At the DFT (r2SCAN) level, the (110) face of Fe<sub>4</sub>Co<sub>5</sub> (I4/mmm) shows a work function φ of 4.9 eV.
At the DFT (r2SCAN) level, the (111) face of ScNb<sub>2</sub>Os<sub>4</sub>Al (P4/mmm) shows a work function φ of 4.1 eV.
At the DFT (r2SCAN) level, the (100) face of MnB<sub>2</sub> (Pnma) shows a work function φ of 5.2 eV. As measured, MnB2 (P6/mmm) has a work function of 4.14 eV (probably effective work function, thermionic emission).
According to r2SCAN+rVV10, the (20-1) surface of Sc5Te8 (C2/m) has a work function φ of 4.5 eV.
According to DFT (r2SCAN), the (0001) face of Zr<sub>6</sub>C<sub>5</sub>As<sub>2</sub> (R-3m) has a work function φ of 5.2 eV.
At the DFT (r2SCAN) level, the (01-18) face of SrZr<sub>3</sub>N<sub>4</sub> (R-3m) shows a work function φ of 1.8 eV.
According to DFT (r2SCAN), the (110) face of Pd<sub>6</sub>PtAu<sub>2</sub>Hg<sub>9</sub> (Cmmm) has a work function φ of 4.3 eV.
According to DFT (r2SCAN), the (001) face of RhIrP (P4<sub>2</sub>/mmc) has a work function φ of 5.0 eV.
According to DFT (r2SCAN), the (0001) face of MgHfTi<sub>2</sub> (P-3m1) has a work function φ of 4.3 eV.
According to DFT (r2SCAN), the (100) face of Ti<sub>2</sub>CN (I4<sub>1</sub>/amd) has a work function φ of 3.3 eV.
According to DFT (r2SCAN), the (111) face of Pd<sub>6</sub>Zn<sub>2</sub>B (Fm-3m) has a work function φ of 4.7 eV.
At the DFT (r2SCAN) level, the (11-24) surface of ZrCuSn (P63/mmc) shows a work function φ of 4.1 eV.